Task: estimate the RPBE//rev-vdW-DF2 result for atomic H on the (111) facet of Rh precovered with 1.9 MeCp ligands per square nanometre (slab area 1.57 × 10⁻¹⁴ cm² per cell) (remark: the same calculation in rev-vdW-DF2 missed its lab check on clean surfaces; the clean surface's cell may differ in width).
Answer: change in adsorption energy from the clean surface (positive if weaker) 0.11 eV

Q: What does PBEsol on HSE06 geometries give for the Cl_O-F_i complex in m-O2Zr (charge -1, spin 1/2, on the O site with 3 Zr at a mean 2.09 Å, about C1 symmetry, nucleus: Cl with 4 Zr at 2.48 to 2.85 Å, 5 O at 2.54 to 2.82 Å and 1 F at 2.55 Å, part of the defect, 2.48 Å from the atom with the most spin)?
A: The net spin on the atom (in its Voronoi cell) is 0.014 electrons.

Task: estimate the r2SCAN ΔSCF on r2SCAN+rVV10 geometries result for a C atom (in CO; bonded to O, and to Al of the surface) of the adsorbed product of the step Co(C5H5)(CO)* → Co(C5H5)* + CO* (earlier: CoCp(CO)2 dissociates at its bond to CO) on bare Al(111) (coverage 0.91 per nm²) (remark: its lab check passed, but had no case like this; the product may have lower forms).
Answer: core-level C 1s binding energy (from the Fermi level, calibrated to one measured line) 285.75 eV

Q: What does harmonic transition-state theory on r2SCAN+rVV10//rev-vdW-DF2 give for the reaction Co(tmeda)Cl2* → Co(CH3N(CH2)CH2CH2N(CH3)CH3)Cl2* + H* on Co/Si-terminated CoSi2(110) (tmeda: tetramethylethylenediamine) (remark: the same calculation in rev-vdW-DF2 missed its lab check on barriers)?
A: The log10 of the forward rate constant in s⁻¹ (200 °C) is 1.1, the log10 of the forward rate constant in s⁻¹ (300 °C) is 3.1, the log10 of the forward rate constant in s⁻¹ (400 °C) is 4.5, the log10 of the backward rate constant in s⁻¹ (300 °C, per site at unit coverages) is -2.6 and the log10 of the reaction probability per collision from the gas (300 °C) is -1.1.

Task: estimate the rev-vdW-DF2 result for the reaction Al(N(CH3)2)3* → Al(N(CH3)2)2* + N(CH3)2* on Al-terminated θ-CuAl2(001) precovered with 2.2 dmap per nm² (1.83 nm² cell, dmap: 1-dimethylamino-2-propoxide) (remark: the surface itself rearranges; the layer rearranges into a higher form than its reference, and a lower one may exist).
Answer: Al-N distance in the transition state (breaking bond) 3.11 Å, magnitude of the transition state's imaginary frequency (rigid slab) 70 cm-1, net Bader charge on the adsorbate in the transition state -1.32 e and zero-point correction to the forward barrier -0.03 eV

Task: estimate the r2SCAN+rVV10 result for the ligand transfer F* + BCl3 → Cl* + BFCl2, which hands Cl to a top Hf atom (originally bonded to 6 F) on amorphous HfOF2 (1.39 nm² cell) (remark: one site of one small amorphous model).
Answer: length of the new Cl-Hf bond in the product 2.30 Å

Task: estimate the r2SCAN on r2SCAN+rVV10 geometries result for a C atom (bonded to 3 H and N; one of 2 alike) of intact adsorbed SiMe3(NMe2) on pristine Pt(111) (surface concentration Γ = 0.94 nm⁻²).
Answer: Bader charge of C (ground state) 0.25 e, Bader charge of C (with the core hole, counting its charge) -0.81 e and adsorbate's gain of Bader electrons with the core hole (which overstates the charge transfer) 0.42

Task: estimate the r2SCAN ΔSCF on HSE06 geometries result for a C atom (bonded to 1 H at 1.10 Å and 3 Si at 1.90 to 2.15 Å; 2.2 Å from the defect's centre; 0.9 Å into the amorphous SiO2 from the interface at the Si face (0001) of 4H-SiC) at an O vacancy (charge +1; spin moment 1 μB; 2.0 Å into the amorphous SiO2 from the interface at the Si face (0001) of 4H-SiC) in a stack of SiO2 (nitrided) on SiC (4H polytype, polar planes) (remark: atoms' shifts narrowly missed their lab check; one small model of the interface; the mean of any spin-split line; atoms move off their sites; the carrier is trapped on other atoms nearby).
Answer: core-level C 1s binding-energy shift (relative to the same atom without the defect) 0.37 eV

Task: estimate the r2SCAN+rVV10 result for the etch step (*N)2(*NH)Si(CF3) + HF(g) → (*N)2(*NH)SiF + CHF3(g) (HF replacing CF3) on β-Si3N4(0001) with 6.0 NH2 and 6.0 NH per nm² (1.50 nm² cell).
Answer: length of the new Si-F bond in the product 1.61 Å

Task: estimate the LAK on r2SCAN geometries result for an O atom (bonded to 3 Ga; to 2 Ga without the defect; 3.33 Å from the defect) at interstitial H (charge -1; as a hydroxyl; nearest metals Ga at 2.5 Å, Ga at 2.7 Å, Ga at 3.1 Å, Ga at 3.3 Å and Ga at 3.3 Å) in non-crystalline Ga-Zn oxide of metal composition Ga:Zn = 2:1 (remark: such values missed their lab check; a learned potential made the glass; metals trap two of the electrons; includes a lasting rearrangement of the glass).
Answer: quadrupole coupling C_Q of ¹⁷O 5.86 MHz

Task: estimate the r2SCAN+rVV10 result for the band of the C-H stretch of CH3 bonded to N (one mode per cell) at the reacting site after the step SiMe3(NMe2) → SiMe3* + NMe2* on fully dehydroxylated α-quartz SiO2(0001) (siloxane-terminated) (computational cell 1.4 nm² in area) (remark: not checked against measurements; the product may have lower forms).
Answer: infrared intensity (per cell, field normal to the surface) 0.2 km/mol

Task: estimate the r2SCAN+rVV10 result for a short-circuited TiB2(0001)/Hf0.5Zr0.5O2(001)/TiB2(0001) capacitor with a polar Pca2_1 film and Ti-terminated electrodes (8 cation planes thick, ordered alloy, AlB2-type TiB2 strained to fit the film, abrupt single-domain model, polarization counted from cubic fluorite, polarized from bottom to top, with one O moved from the film's outermost layer into the electrode at the top interface, one per 79 Å², neutral cell, planes counted from the interface that the polarization points away from) (remark: not checked against measurements).
Answer: density of states at the Fermi level in cation plane 7 0.19 per eV per cation and density of states at the Fermi level in cation plane 8 0.27 per eV per cation